Simulation summary

Q: What does r2SCAN on r2SCAN+rVV10 geometries give for a surface Ir atom (bonded to 9 Ir, and to C of the adsorbate; 0.1 Å above the adsorbate-free surface's top heavy atom; one of 2 alike) beside intact adsorbed CoCp2 on adsorbate-free Ir(111) (coverage 0.98 per nm²) (remark: partly dissociated, with a bond stretched by over 18%; may be in another magnetic state)?
A: The Bader charge on Ir in the ground state is 0.04 e, the Bader charge of Ir with the core hole (hole charge included) is -0.13 e and the initial-state Ir 4f7/2 CLS range over like atoms (max − min) is 0.07 eV.